HfZrO4 [Pc], Ta on Hf's site next to interstitial O, an ordered alloy, in its lowest form at each charge / HSE06 hybrid DFT (remark: not checked against measurements) / transition level above valence band (+1/-1) 2.14 eV / pressure coefficient of the transition level's height above the valence band (+1/-1) -3 meV/GPa / pressure coefficient of the transition level's depth below the conduction band (+1/-1) 14 meV/GPa
H-adsorbed Nb(110) (θ = 13.0 H/nm², initially adsorbate-free surface), reaction 1/2 H2(g) → H(surface), lateral cell area of 0.92 nm² / RPBE//r2SCAN+rVV10 (remark: r2SCAN+rVV10 missed its lab check) / mean reaction energy (from zero up to this coverage) -0.80 eV / mean reaction energy (from 9.8 per nm² up to this coverage) -0.74 eV
VN [#187], one added atom of titanium, V-site kick-out, with the displaced V kept in the cell / r2SCAN meta-GGA / Bader charge of Ti 1.66 e / magnetic moment of Ti 0 μB / relaxation volume 21.4 Å³ / shortest Ti-N distance 2.05 Å / shortest Ti-V distance 2.63 Å
O vacancy with added S near the Si₄O₅N₂/Si(001) interface, at a depth of 0.3 Å in amorphous Si₄O₅N₂ from interface 1 / HISS (remark: one site in one model; not checked against measurements) / passivation reaction energy (negative if exothermic) exchanging atoms with orthorhombic S8 (Fermi level at mid-gap of Si) -1.26 eV / passivation reaction energy (negative if exothermic) from H2S, releasing H2 (Fermi level at mid-gap of Si) -0.76 eV
InGaZnO4 [P2/m], Ir on Ga's site, Ga and Zn ordered in rows, charge 0, spin 1, about Cs symmetry, nucleus: Zn with 4 O at 1.96 to 2.00 Å, 3.44 Å from the atom with the most spin, mean of 2 alike / HSE06 hybrid DFT / quadrupole coupling eQVzz/h of ⁶⁷Zn 5.37 MHz / field-gradient asymmetry η 0.60 / net spin on the atom (in its Voronoi cell) 0.008 electrons / net s spin on the atom (in its PAW sphere) 0.002 electrons / net p spin on the atom (in its PAW sphere) 0.002 electrons / net d spin on the atom (in its PAW sphere) 0.004 electrons
AlN, vanadium on the Al site, total spin moment of 0 μB in the +2 charge state and 1 μB in the +1 charge state / HSE06 hybrid DFT (remark: such values missed their lab check) / emission width at 0 K (electron capture at charge +2) 0.64 eV
interstitial H in amorphous In-Ti oxide (In:Ti = 5:1), 155-atom sample no. 6, Fermi level at the conduction band minimum, against ½H2 / r2SCAN meta-GGA (remark: a learned potential made the glass; the activation energy is too high, to judge by measurements on In-Ga-Zn oxides) / lowest formation energy plus long-range migration barrier (charge +1) 0.10 eV
crystalline HgI₂, layer structure, SG P42/nmc, 8 f.u./primitive cell / r2SCAN-D4//rev-vdW-DF2 (remark: the same calculation in rev-vdW-DF2 missed its lab check on differences between like compounds; melting and decomposition are ignored) / log10 of the vapor pressure in Pa (25 °C) -0.1 / log10 of the vapor pressure in Pa (100 °C) 2.5 / log10 of the vapor pressure in Pa (150 °C) 3.7 / log10 of the vapor pressure in Pa (200 °C) 4.7 / sublimation temperature at a vapor pressure of 1 Torr 360 K
the aqueous equilibrium [Sn(C6H4O2)(H2O)2] ⇌ [Sn(C6H4O2)(OH)]⁻ + H2O + H⁺, ligand, in any protonation state: catecholate / LC-ωPBE-D3(BJ)/SMD//B3LYP-D4 with no outer waters and a literature proton hydration energy (remark: the same calculation in ωB97M-V/SMD missed its lab check; the method's mean absolute error on like measurements is 4.1 log units) / pKa at 25 °C 6.2
gas-phase ion-pair formation e⁻ + Pt(CO)3(PMe3) → Pt(CO)2(PMe3)⁻ + CO⁺ + e⁻ / r2SCAN-D4//ωB97X-D3(BJ) (remark: not checked against measurements) / thermochemical threshold energy at 0 K 14.05 eV
GaN, Nb on the Ga site, charge 0, spin 1, about C3v symmetry, nucleus: Nb with 4 N at 2.06 to 2.16 Å, part of the defect and with the most spin / PBEsol on HSE06 geometries (remark: not checked against measurements) / quadrupole coupling eQVzz/h of ⁹³Nb -12.7 MHz
near-interface H-decorated P_Si defect in the polar-face SiO₂/4H-SiC stack, in the 4H-SiC, 3.2 Å away from interface 1 with SiO₂, Si face (0001) / r2SCAN meta-GGA (remark: one site in one model; the passivant doesn't stay bonded at the defect; not checked against measurements) / binding energy (positive if bound) relative to a free H atom (Fermi level at the VBM of 4H-SiC) 1.06 eV
AuAl₂ [#225], free-standing (110) nanofilm (thickness 2.97 nm), 14 atomic layers thick, [001] transport direction, T = 300 K / r2SCAN meta-GGA (remark: not checked against measurements) / ballistic conductance per width 23.3 G₀/nm / ballistic conductance per cross-sectional area 0.608 ×10¹⁵ S/m² / ratio to the bulk's ballistic conductance per area 0.829 / ratio to the bulk's conductivity (at the same constant relaxation time) 0.593
reaction Mo(PhEt)2* → Mo(cyclo[C(CHCH3)CHCHCHCHCH])(PhEt)* + H* on Mo(321) precovered with 0.6 PhEt per nm², 1.67 nm² cell, PhEt: ethylbenzene / optB88-vdW//rev-vdW-DF2 (remark: the same calculation in rev-vdW-DF2 missed its lab check on clean surfaces' barriers; an adsorbate's ring lies on the surface, and has nearly left its metal) / activation barrier from the adsorbed reactant 0.65 eV
hydroxylated monoclinic ZrO2(-111), with 4.5 bridging OH per nm², C atom (bonded to H, 2 C and Hf; one of 2 alike) of intact adsorbed HfCp(NMe2)3, coverage 0.75 per nm² / r2SCAN ΔSCF on r2SCAN+rVV10 geometries (remark: not checked against measurements; partly dissociated, with a bond stretched by over 18%; at best metastable, as a reacted form is lower; a bond of the surface opens) / core-level C 1s binding-energy shift (relative to C bonded to H, 2 C and Hf in gaseous HfCp(NMe2)3) -1.63 eV / initial-state part of the C 1s shift (relative to C bonded to H, 2 C and Hf in gaseous HfCp(NMe2)3) -0.66 eV / final-state (screening) part of the C 1s shift (relative to C bonded to H, 2 C and Hf in gaseous HfCp(NMe2)3) -0.97 eV
CuCl(110), reaction Cu* + Cl* + HNMe2(g) → Cu(NMe2)* + HCl(g) at a top Cu atom (originally bonded to 3 Cl), 1.60 nm² cell / RPBE//r2SCAN+rVV10 (remark: not checked against measurements; the whole slab distorted, so it may not be the real surface) / reaction energy of the ligand's uptake 1.19 eV
4H-SiC [#186], Ga-H pair (Ga_Si–Hᵢ), Si_k site, net magnetic moment 1 μB when the charge is -1 and 0 μB when it is -2 / DD-r2SCAN + one-dimensional multiphonon theory with HSE06 coupling (remark: one charge is never the lowest (negative U); the pair isn't bound at some charges; from an extrapolated curve; other routes probably dominate; such values missed their lab check badly, and real capture can be far faster) / direct multiphonon capture cross-section at 300 K (hole capture at charge -2) 2.3e-18 cm²
AB-type thermal ALD of Ir on the Ir(100) surface (A = Ir(hfac)(CO)₂, B = B₂H₆), doses: 10 Pa for 2 s then 100 Pa for 10 s, with 5 s purges, hfac: hexafluoroacetylacetonate / a mean-field microkinetic model on r2SCAN+rVV10//rev-vdW-DF2 (worse than guessing on published processes) (remark: this model missed its lab check; the model has no sink for the precursor's carbon, so any that stays limits growth; saturation is unsure, as dense layers rebuild the surface; no growth of Ir, with solid B favoured; that may be false, as this functional puts deposition too far uphill) / net Ir growth per cycle (200 °C) 0.00 atoms/nm² / net Ir growth per cycle (300 °C) 0.00 atoms/nm² / net Ir growth per cycle (400 °C) 0.00 atoms/nm²
MgO, Al-B pair (Al_Mg–B_Mg), charge +1, spin 1/2, about Cs symmetry, nucleus: O with 6 Mg at 2.09 to 2.12 Å, 2.99 Å from the atom with the most spin / HSE06 hybrid DFT / principal ¹⁷O hyperfine value (smallest in size) -7.30 MHz / principal ¹⁷O hyperfine value (middle in size) -7.31 MHz / principal ¹⁷O hyperfine value (largest in size) -8.37 MHz / core-polarization part of the isotropic ¹⁷O hyperfine coupling -0.16 MHz
Si(100)-2×1 saturated with one OH and one H per dimer (OH groups aligned on one side of the row), band of the bend of OH bonded to Si (mixed with the Si-O stretch of OH bonded to Si; 2 modes per cell) at the reacting site before the step O-H* + Hf(NEtMe)4 → O-Hf(NEtMe)3* + HNEtMe, lateral cell size 1.2 nm² / DFT (PBEsol) / harmonic wavenumber (intensity-weighted mean) 882 cm-1
(CH₃)₂NNH₂ adsorbed on the Rh(111) surface with 1.9 preadsorbed EtCp ligands per nm², simulation cell of 1.57 nm² in the surface plane / optB88-vdW//rev-vdW-DF2 (remark: the same calculation in rev-vdW-DF2 missed its lab check on clean surfaces; the clean surface's cell may differ in width) / change in adsorption energy from the clean surface (positive if weaker) 0.47 eV
α-cristobalite SiO2(101) with 4.9 single silanols per nm², band of the bend of OH bonded to Si (the higher in wavenumber of 2 such; one mode per cell) at the reacting site before the step Al-O-H* + Hf(NMe2)4 → Al-O-Hf(NMe2)3* + HNMe2 (earlier: AlMe3 monomer binds at O-H and loses Me as CH4, then H2O replaces the grafted group's Me with OH, releasing CH4 (twice)), 1.6 nm² cell / rev-vdW-DF2 (remark: not checked against measurements) / infrared intensity (per cell, field normal to the surface) 2.7 km/mol
hydroxylated m-HfO₂(1̄11), OH_t = 2.3 nm⁻² and OH_br = 2.3 nm⁻² (t = terminal, br = bridging), reaction O-Sn(NMe2)3* + H2O → O-Sn(NMe2)2(OH)* + HNMe2 (co-reactant's ligand exchange; following O-H* + Sn(NMe2)4 → O-Sn(NMe2)3* + HNMe2; the grafted Sn is bonded to two O of the surface), 1.31 nm² slab cell / r2SCAN+rVV10 (remark: this method missed its lab check on barriers; a higher saddle may lie on the way; the barrier may be largely the molecule's release from another site) / activation barrier (from the adsorbed state) 1.23 eV / transition-state energy (relative to the separated reactants) -0.14 eV / reverse barrier (from the adsorbed products) 0.73 eV
ferroelectric Pca2_1 Hf₀.₅Zr₀.₅O₂(001) film sandwiched between O-terminated RuO₂(100) electrodes under short-circuit conditions, 8 cation planes thick, ordered alloy, rutile RuO2 strained to fit the film, abrupt single-domain model, polarization counted from cubic fluorite, with 1/2 O removed for each outermost cation at its top interface, polarized away from the top interface / TASK on r2SCAN+rVV10 geometries (remark: the same calculation in HSE06 missed its lab check; sensitive to spin) / electron barrier (interface that the polarization points away from) 2.56 eV / electron barrier (interface that the polarization points toward) 2.21 eV / hole barrier (interface that the polarization points away from) 2.77 eV / hole barrier (interface that the polarization points toward) 3.12 eV